Calculated properties

| Crystal | Space group | System | Theory | Remark | Result | experiment |
|---|---|---|---|---|---|---|
| YRuP | P6̄2m | neutral Va_P (next to 3 Ru and 6 Y), calculated in a cell of 27 atoms | r²SCAN | - | density of electronic states g(E) within roughly 0.4 eV on either side of the Fermi level 0.445 states/eV per atom | - |
| SrAl4O7 | C2/c | Te substituting for Al (site 1 of 2), 1 in 8 | BEEF-vdW | doubtful | computed largest energy gap near the Fermi level 1.573 eV | SrAl4O7 (C2/c): optical gap = 5.11 eV (powder, doped with 15% Dy3+, combustion synthesis, UV absorption) |
| MgMn2F6 | R-3 | (0001) surface, 10.1 Å film | PBEsol+SOC | - | net magnetic moment μ 1.11 μB/atom | - |
| ScZr₃Pd₁₂ | P4/mmm | Co_Pd (site 4 of 5), site fraction 1/24 | r²SCAN | - | cell parameter a 3.983 Å; unit cell dimension c 15.94 Å; average bond length at the dopant site (12 nearest neighbors) 2.795 Å; ΔV_atom/V_atom -0.501 % | - |